Calculated properties

* Au3Ca2O8Sb3 [#155]: DFT (PBE) mass density 7.894 g/cm3, nearest-neighbor distance averaged over all atoms 2.233 Å, unit cell dimension a 8.791 Å, unit cell dimension c 10.98 Å, avg. NN distance at the Ca site (8 neighbors) 2.720 Å
* KO6ScZr2 [#38]: DFT (PBEsol) mass density 4.322 g/cm3, nearest-neighbor distance averaged over all atoms 2.085 Å, unit cell dimension a 8.196 Å, lattice constant b 5.684 Å, unit cell dimension c 5.979 Å, avg. NN distance at the Zr site (6 neighbors) 2.090 Å
* cubic MoO6Sr2Zn, under uniaxial strain of -1% in the [001] direction: DFT-LDA mass density 6.081 g/cm3, nearest-neighbor distance averaged over all atoms 2.065 Å, shortest bond length from O to its first coordination sphere 1.875 Å, maximum distance from O to its first-shell neighbors 2.025 Å, average transverse strain 0.335 %
* Ge2HoOs2 [#139]: DFT (PBEsol) mass density 13.13 g/cm3, nearest-neighbor distance averaged over all atoms 2.591 Å, unit cell dimension a 4.184 Å, unit cell dimension c 9.981 Å, avg. NN distance at the Ge site (5 neighbors) 2.448 Å
* C3SiSn [#160]: DFT-LDA mass density 5.276 g/cm3, nearest-neighbor distance averaged over all atoms 1.848 Å, unit cell dimension a 3.190 Å, unit cell dimension c 39.17 Å, avg. NN distance at the C site (4 neighbors) 1.936 Å
* Ga2AlP3 [Imm2]: DFT (PBEsol) mass density 3.549 g/cm3, nearest-neighbor distance averaged over all atoms 2.357 Å, unit cell dimension a 3.856 Å, lattice constant b 11.56 Å, unit cell dimension c 5.445 Å, avg. NN distance at the P site (4 neighbors) 2.359 Å
* HfZrN2 [P2/m]: DFT (PBE) mass density 10.39 g/cm3, nearest-neighbor distance averaged over all atoms 2.282 Å
* Au4BiPb [#216], under biaxial strain of +1.6% in the (001) plane: DFT (PBE) mass density 14.83 g/cm3, nearest-neighbor distance averaged over all atoms 3.008 Å, shortest bond length from Au to its first coordination sphere 2.857 Å, maximum distance from Au to its first-shell neighbors 2.919 Å, strain along the (001) plane normal -2.489 %
* FePdV6 [#200]: DFT (PBEsol) mass density 7.628 g/cm3, nearest-neighbor distance averaged over all atoms 2.353 Å, unit cell dimension a 4.670 Å, avg. NN distance at the Pd site (12 neighbors) 2.626 Å
* 3R-NbS2 [#160]: PBE+D3(BJ) mass density 4.704 g/cm3, nearest-neighbor distance averaged over all atoms 2.464 Å, unit cell dimension a 3.299 Å, unit cell dimension c 17.64 Å, avg. NN distance at the Nb site (6 neighbors) 2.465 Å; vs experimental value: density = 4.4 g/cm³ (rhombohedral, 298 K), a = 3.33, c = 17.891 Å (rhombohedral)
* Al5PAs4 [R3m]: r2SCAN meta-GGA mass density 3.456 g/cm3, nearest-neighbor distance averaged over all atoms 2.429 Å, unit cell dimension a 3.984 Å, unit cell dimension c 48.81 Å, avg. NN distance at the Al site (4 neighbors) 2.440 Å
* AgMnPbPt [#129]: DFT (PBEsol) mass density 13.09 g/cm3, nearest-neighbor distance averaged over all atoms 2.807 Å
* LiNb4O5F [P4/mmm]: r2SCAN meta-GGA mass density 5.618 g/cm3, nearest-neighbor distance averaged over all atoms 2.154 Å, unit cell dimension a 4.151 Å, unit cell dimension c 8.191 Å, avg. NN distance at the Li site (12 neighbors) 2.891 Å
* HfV3O8 [Pm]: DFT (PBEsol) mass density 3.882 g/cm3, nearest-neighbor distance averaged over all atoms 1.810 Å, unit cell dimension a 5.859 Å, lattice constant b 3.781 Å, unit cell dimension c 8.872 Å, conventional unit cell angle β 91.21 degrees
* Na2RbBiI6 [Fm-3m]: DFT (PBEsol) mass density 3.519 g/cm3, nearest-neighbor distance averaged over all atoms 3.358 Å, unit cell dimension a 12.77 Å, avg. NN distance at the Na site (12 neighbors) 4.516 Å
* HfS4Zr [#59]: DFT (PBEsol) mass density 5.552 g/cm3, nearest-neighbor distance averaged over all atoms 2.524 Å, unit cell dimension a 4.347 Å, lattice constant b 4.347 Å, unit cell dimension c 12.60 Å, avg. NN distance at the S site (2 neighbors) 2.524 Å
* CO4Si [#20]: DFT (PBE) mass density 2.728 g/cm3, nearest-neighbor distance averaged over all atoms 1.431 Å, unit cell dimension a 6.337 Å, lattice constant b 6.341 Å, unit cell dimension c 6.306 Å, avg. NN distance at the C site (4 neighbors) 1.391 Å
* Mg4CI4 [I4/mmm]: DFT (PBEsol) mass density 4.785 g/cm3, nearest-neighbor distance averaged over all atoms 2.701 Å, unit cell dimension a 5.076 Å, unit cell dimension c 16.61 Å, average first-shell bond length around the Mg site 2.439 Å
* HfPbSe8Ta2 [#8]: DFT (PBEsol) mass density 6.822 g/cm3, nearest-neighbor distance averaged over all atoms 2.490 Å, lattice constant b 4.971 Å, unit cell dimension c 7.313 Å, conventional unit cell angle β 101.8 degrees, avg. NN distance at the Hf site (5 neighbors) 2.571 Å
* MoO6Se [#123]: DFT (PBE) mass density 4.203 g/cm3, nearest-neighbor distance averaged over all atoms 1.876 Å, unit cell dimension a 3.779 Å, unit cell dimension c 7.493 Å, avg. NN distance at the Se site (6 neighbors) 1.878 Å
* Al2Sb7Sc5 [#12]: r2SCAN meta-GGA mass density 5.312 g/cm3, nearest-neighbor distance averaged over all atoms 2.896 Å, unit cell dimension a 13.18 Å, lattice constant b 5.837 Å, unit cell dimension c 9.289 Å, conventional unit cell angle β 98.12 degrees
* TaTi [#65]: DFT-LDA mass density 11.49 g/cm3, nearest-neighbor distance averaged over all atoms 2.778 Å, unit cell dimension a 3.194 Å, lattice constant b 4.553 Å, unit cell dimension c 4.546 Å, avg. NN distance at the Ta site (8 neighbors) 2.779 Å
* Bi2SeTe2 [C2/m]: PBE+D3(BJ) mass density 8.130 g/cm3, nearest-neighbor distance averaged over all atoms 2.907 Å, unit cell dimension a 15.40 Å, lattice constant b 4.219 Å, unit cell dimension c 9.475 Å, conventional unit cell angle β 93.34 degrees; vs experimental value: Bi2SeTe2 (kawazulite, R-3m): density = 8.08 g/cm³ (calculated from X-ray cell)
* Bi4Se3Te3 [#5]: DFT (PBEsol) mass density 7.904 g/cm3, nearest-neighbor distance averaged over all atoms 2.858 Å, unit cell dimension a 11.08 Å, lattice constant b 7.697 Å, unit cell dimension c 7.486 Å, conventional unit cell angle β 106.6 degrees